First-principles data

According to r2SCAN, a neutral missing indium atom (next to 1 Al, 4 In and 7 Mg) in orthorhombic Mg5In6Al in Immm (periodic cell with 36 atoms) has an average DOS within approximately ±0.4 eV of the Fermi level of 0.381 states/eV per atom. According to HSE06, a (101)-oriented surface of tetragonal Zr4AuGa in P4/mcc (thickness t = 4.2 Å) (remark: doubtful: it includes the strain energy of another functional's geometry) has a surface energy σ of 1.7 J/m^2. According to r2SCAN, a (100)-oriented surface of tetragonal Ba4SbTe2Br in I4/mmm (thickness t = 3.4 Å) has a surface energy σ of 0.4 J/m^2. At the rSCAN level, a (11-20)-oriented surface of rhombohedral B2PSb in R3m (thickness t = 10.4 Å) shows a VBM depth below vacuum of 4.9 eV. According to r2SCAN, hexagonal BaMg6Ag4 in P-6m2 has an average DOS within approximately ±0.4 eV of the Fermi level of 0.516 states/eV per atom. At the LDA level, a (010)-oriented surface of orthorhombic Sn2STe in Pmc21 (thickness t = 13.8 Å) shows an EA of 4.5 eV. At the HSE06 level, a (100)-oriented surface of monoclinic Ta6Nb5 in C2/m (thickness t = 5.9 Å) shows a calculated band gap of 0.0 eV. At the HSE06 level, a (100)-oriented surface of monoclinic TiWO3 in C2/m (thickness t = 15.6 Å) shows a work function Φ of 3.8 eV.